| crystal | space group | case | functional | remark | result |
|---|---|---|---|---|---|
| NbTaCN | P3m1 | (0001)-plane biaxial strain: +2.4% | PBE | - | mean atomic volume 13.9 Å^3/atom |
| ZrHfCN | R3m | - | SCAN | - | density of states within about 0.2 eV of the Fermi energy 0.226 states/eV per atom; average electron speed at the Fermi level 9.010 10⁵ m/s |
| InTe2 | P-3m1 | (001)-plane biaxial strain: -2% | PBEsol | - | density of states within about 0.2 eV of the Fermi energy 0.598 states/eV per atom |
| As3N5 | Imm2 | -2.4% biaxial strain in the (100) plane | PBEsol | - | average electron effective mass 0.22 mₑ |
| ordered Mg0.5Zn0.5O | P-4m2 | (001)-plane biaxial strain: +1.2% | rigid-ion Morse (force field) | - | mean atomic volume 11.9 Å^3/atom |
| ZnSc2O4 | Fd-3m | - | PBE | - | mean atomic volume 12.2 Å^3/atom |
| MgNiO2 | R-3m | - | r²SCAN | - | maximum spin magnetic moment on a single atom 1.648 μ_B |
| Sb8Te9 | R-3m | - | r2SCAN+D3(BJ) | doubtful: it includes the strain energy of another functional's geometry | formation energy -0.11 eV atom⁻¹ |